## NiSn2 (Cmce)
r²SCAN results
mean interband ε2 from 800 to 2500 nm: 35